At the ωB97M-V//r²SCAN+rVV10 level, the reaction [C4H9S]* + HfCp(NMe2)3 → NMe2* + [C4H9S]Hf(C5H5)(NMe2)2 (HfCp(NMe2)3 = (cyclopentadienyl)tris(dimethylamido)hafnium) at a full inhibitor layer of butanethiol (bound by BuSH + OH* → C4H9S* + H2O; 3.3 per nm²), less one molecule per cell, on amorphous HfO2 with 6.7 OH per nm² (1.19 nm² cell) (remark: not checked against measurements; from a constrained structure, not a true saddle; one patch of a glass that a learned potential made; the constraint may raise the top; the products lie above the transition state) shows a transition-state energy (relative to the separated reactants) of 0.27 eV. According to r²SCAN-D4//ωB97X-D3(BJ), the gas-phase dissociative electron attachment e⁻ + CuCp(CNMe) → CuCp + CNMe⁻ (as loosely held pieces) (CNMe: methyl isocyanide) (remark: not checked against measurements) has a thermochemical threshold energy at 0 K of 2.80 eV. According to rev-vdW-DF2, the splitting of surface-bound SiCl₃OC(CH₃)(CHC(CH₃)(O)) into surface-bound acac and SiCl₃ fragments on the RhSi(011) slab terminated by silicon (structure type MnP, cell edges b < a < c) (acac: acetylacetonate) has a O-Si distance in the transition state (breaking bond) of 1.75 Å, a magnitude of the transition state's imaginary frequency (rigid slab) of 115 cm-1, a net Bader charge on the adsorbate in the transition state of -0.97 e and a zero-point correction to the forward barrier of -0.09 eV. According to PBEsol on rescaled r²SCAN geometries, a freestanding 0.39 nm (001) film of MoSi₂ (I4/mmm, tetragonal) (3 atomic layers, both faces Si-terminated and cut 1.29 Å above the next Mo layer) (remark: not checked against measurements; the relaxation wasn't fully converged) has an excess energy over the bulk crystal (0 K) of 1.101 eV/atom and an excess energy per nominal surface area (0 K) of 2.59 J/m². At the optB88-vdW//rev-vdW-DF2 level, Mo(NH₂)Cl₅* → Mo(HCl)(NH)Cl₄* on the Mo/N-terminated β-Mo₂N(001) surface (remark: this method puts whole depositions too far uphill) shows a reaction energy (each species adsorbed separately) of 0.59 eV. At the HSE06 level, C_Si in α-quartz SiO₂ (charge -1, spin 1/2, about C1 symmetry, nucleus: Si with 4 O at 1.61 to 1.63 Å, 2.65 Å from the atom with the most spin) (remark: this charge is never the stable one) shows a net spin on the atom (in its Voronoi cell) of 0.004 electrons, a net s spin on the atom (in its PAW sphere) of 0.002 electrons, a net p spin on the atom (in its PAW sphere) of 0.003 electrons and a net d spin on the atom (in its PAW sphere) of 0.001 electrons. At the scalar-relativistic Hartree-Fock level, a pair of neutral Ga and Rb atoms in vacuum (lowest electronic state found, head-on collision, by centre-of-mass energy) (remark: not checked against measurements) shows a distance of closest approach (at 1000 eV) of 0.608 Å and a distance of closest approach (at 3000 eV) of 0.4229 Å. At the HSE06 (partly with r²SCAN force constants) + T-matrix and Boltzmann transport level, Zn_Zr in monoclinic ZrO₂ (charge -2, no free-carrier scattering, 1e20 defects/cm³, averaged over directions) (remark: the same calculation in r2SCAN missed its lab check on dopants that give free carriers; the defect's scattering is probably a little low; the host's anharmonic force constants fit less well than usual) shows a reduction of the lattice thermal conductivity at 300 K of 21 % and an added thermal resistivity at 300 K of 24 m K/kW. According to HISS, a Si dangling bond (backed by three Si) with As in place of the Si near the interface of SiO2 on Si0.75Ge0.25(001) strained to Si (0.8 Å into the Si0.75Ge0.25 from interface 2) (remark: one site in one model; shallow levels aren't counted) has a stable charge across the gap of Si0.75Ge0.25 of 0.00 e. According to DD-PBE0 on HSE06 geometries, interstitial O in bixbyite In2O3 (Ia-3) (charge -1, spin 1/2, about C1 symmetry, nucleus: O with 4 In at 2.15 to 2.43 Å and 1 O at 2.23 Å, part of the defect and with the most spin) (remark: this charge is never the stable one) has an isotropic ¹⁷O hyperfine coupling a of -38.8 MHz, an axial ¹⁷O hyperfine coupling b (A∥ = a + 2b) of -103 MHz, a quadrupole coupling eQVzz/h of ¹⁷O of -12.2 MHz and a net spin on the atom (in its Voronoi cell) of 0.658 electrons. At the transition-state theory on HSE06-D3(BJ)//r²SCAN+rVV10 level, the reaction O-[C3H9Si]* + Hf(NMe2)4 → O-Hf(NMe2)3* + [C3H9Si]NMe2 (Hf(NMe2)4 = tetrakis(dimethylamido)hafnium) at a full inhibitor layer of (dimethylamino)trimethylsilane (bound by SiMe3(NMe2) + H* → SiC3H9* + C2H7N; 3.4 per nm²) on amorphous InGaZnO₄ with 6.9 OH/nm² (1.16 nm² cell, gas at 10 Pa) (remark: not checked against measurements; from a constrained structure, not a true saddle; one patch of a glass that a learned potential made; the slab has a lower form; with estimated vibrations) shows a log10 of the net rate per site in s⁻¹, ignoring competing reactions (150 °C) of -33.7, a log10 of the net rate per site in s⁻¹, ignoring competing reactions (250 °C) of -28.4 and a log10 of the net rate per site in s⁻¹, ignoring competing reactions (350 °C) of -24.7. At the scalar-relativistic Hartree-Fock level, a pair of neutral F and Os atoms in vacuum (lowest electronic state found, relative to the separate atoms) (remark: not checked against measurements) shows an interaction energy (0.2 Å apart) of 10630.6 eV, an interaction energy (0.25 Å apart) of 6546.8 eV, an interaction energy (0.3 Å apart) of 4219.8 eV, an interaction energy (0.35 Å apart) of 2804.4 eV, an interaction energy (0.4 Å apart) of 1937.2 eV and an interaction energy (0.45 Å apart) of 1380.7 eV.